DFT results

RPBE on r2SCAN geometries run on initially bare monoclinic HfO2(-111), then modified (added HF: 3.1 per nm²), recoil ejection of HfF from the surface, kick along the outward normal to the group HfF as a whole, which has 5 Hf-O bonds to the surface and whose Hf lies 2.23 Å below the highest atom, 1.31 nm² cell at 0 K (remark: not checked against measurements) finished: unrelaxed binding energy of HfF (cost of removal as a neutral unit, all atoms fixed) = 17.49 eV
RPBE on r2SCAN geometries run on Si(111), with one H on each top Si atom, then modified (added HF: 3.5 per nm²), recoil ejection of H from the surface, kick along the outward normal to the H atom, which has 1 H-Si bond to the surface and is outermost, 1.15 nm² cell at 0 K (remark: the same calculation in r2SCAN missed its lab check on differences between elements' cohesive energies) finished: unrelaxed binding energy of H (cost of removal as a neutral atom, all atoms fixed) = 3.71 eV
r2SCAN+rVV10 on r2SCAN geometries run on rearranged form of amorphous Al2O3 with F, recoil ejection of O from the surface, kick along the outward normal to the O atom, which has 2 O-Al bonds to the surface and lies 2.28 Å below the highest atom, 1.11 nm² cell at 0 K (remark: not checked against measurements; a learned potential made the glass) finished: unrelaxed binding energy of O (cost of removal as a neutral atom, all atoms fixed) = 9.25 eV